compound & symmetry & system & method & remark & result \\
\hline
Sc6MnAs2 & P-62m & neutral O interstitial, 27-atom cell, from the pure elements & r2SCAN+rVV10 & - & formation energy -5.6 eV \\
MnFe2F8 & I-42m & (101) surface, 4.3 Å film & LDA+U & not the ground state & net spin moment 1.4 μ_B/atom \\
Ba6Sr8Ni & R-3 & - & GGA-PBEsol & - & density of states within about 0.4 eV of the Fermi energy 1.338 states/eV per atom; modulus of rigidity (Hill average) 6.41 GPa; Hill Young's modulus E_H 16.22 GPa; C11 23.69 GPa; C12 7.04 GPa; C13 3.90 GPa \\
Cd3Zn3S4Te2 & P3m1 & substitutional Ag impurity at the Zn site (AgZn) (site 3 of 3), 1 of 12 replaced & GGA-PBEsol & doubtful: the moment doesn't fit the electron count, so bands are partly filled on this k-mesh & net spin magnetization integrated over the cell 0.545 μ_B; largest local spin magnetic moment μ_spin 0.083 μ_B \\
Hf2VIn & P4/mmm & substitutional Ta impurity at the vanadium site (Ta_V), 1 of 8 replaced & r²SCAN & - & density of states within about 0.4 eV of the Fermi energy 1.015 states/eV per atom \\
CoPt2Al4 & R-3m & neutral Pt vacancy defect (VPt), 28-atom simulation cell & r2SCAN+rVV10 & - & density of states within about 0.4 eV of the Fermi energy 0.242 states/eV per atom \\
In7NP3As3 & Imm2 & substitutional Ga impurity at the In site (GaIn) (site 7 of 7), 1 of 14 replaced & r2SCAN+D3(BJ) & doubtful: it includes the strain energy of another functional's geometry & energy of substitution -0.2 eV \\
TiWMoAl & F-43m & - & EAM (force field) & without LO-TO splitting & highest-frequency Γ mode without LO–TO splitting 282 cm-1 \\
LiBa2PtO6 & Fm-3m & neutral Ba vacancy, 40-atom cell & r²SCAN & - & mean outward relaxation of the nearest neighbours around the defect 0.048 angstrom; largest displacement magnitude among host-lattice atoms 0.120 angstrom \\
MnSbS2Br & C2/m & substitutional Cr impurity at the Mn site (CrMn) (next to 4 Br and 2 S), 16.7% Cr-doped & HSE & - & calculated energy separation between the highest filled and lowest empty states 1.354 eV; net spin magnetization integrated over the cell 29 μ_B; largest local spin magnetic moment μ_spin 4.536 μ_B \\
Rh3Sn & P63/mmc & (10-10) surface plane, d_slab = 14.5 Å & r2SCAN+SOC & doubtful & density of states within about 0.2 eV of the Fermi energy 0.774 states/eV per atom \\
TiMoNi2Al4 & Pmm2 & W substituting for Mo, 1 in 4 & GGA-PBEsol & - & density of states within about 0.4 eV of the Fermi energy 0.658 states/eV per atom \\
Ag3VTe4 & P-43m & substitutional As impurity at the Te site (As_Te), 1 of 16 replaced & MS0 & doubtful: it includes the strain energy of another functional's geometry & energy of substitution 0.8 eV \\
Nb4SiBi2 & - & (100) film, about 10 Å thick (on the ordered crystal's own axes), with V for the outermost Nb & HSE & - & calculated VBM–CBM gap 0.0 eV \\
SrB2F8 & C2/m & substitutional Si impurity at the B site (SiB), 1 of 8 replaced & DD-r2SCANH & - & calculated energy separation between the highest filled and lowest empty states 6.696 eV; net spin magnetization integrated over the cell 1 μ_B; largest local spin magnetic moment μ_spin 0.306 μ_B \\
ScFeRuCP & Cmc21 & - & vdW-DF2 & doubtful: it includes the strain energy of another functional's geometry & mixing enthalpy with respect to Cmcm ScFe2CP and Cmcm ScRu2CP 15.69 meV atom⁻¹ \\
LaNiCuAl2 & P4/nmm & (100) surface, 6.3 Å film & rMS-RPBEl & - & density of states within about 0.2 eV of the Fermi energy 0.813 states/eV per atom \\
AuCu2Zn & Pmm2 & substitutional Ga impurity at the Zn site (GaZn), 1 of 8 replaced & r²SCAN & - & density of states within about 0.4 eV of the Fermi energy 0.280 states/eV per atom \\
Co2Al3 & I4/mmm & substitutional Mn impurity at the Co site (MnCo), 1 of 10 replaced & HISS & - & density of states within about 0.4 eV of the Fermi energy 0.184 states/eV per atom; spin polarization ratio near the Fermi energy 16.69 %; net spin magnetization integrated over the cell 9.627 μ_B; largest local spin magnetic moment μ_spin 3.606 μ_B \\
YSeF & P63/mmc & Bi substituting for Se, 1 in 18 & EV93 & - & net spin magnetization integrated over the cell 0.995 μ_B; largest local spin magnetic moment μ_spin 0.323 μ_B \\
LuInO3 & Pnma & (100) surface plane, d_slab = 11.4 Å & GGA-PBEsol & - & calculated VBM–CBM gap 1.7 eV \\
AgP2F12 & - & substitutional As impurity at the P site (AsP) in a sheet, 1 of 6 replaced & MS-PBEl & doubtful: it includes the strain energy of another functional's geometry & energy of substitution 2.8 eV \\
TiTa & P4/nmm & (100) surface plane, d_slab = 14.7 Å & SevenNet-l3i5 (machine-learned potential) & - & E_surf 1.8 J/m² \\
Nb2CN & P3m1 & - & r²SCAN & - & cell volume per atom 11 Å^3/atom \\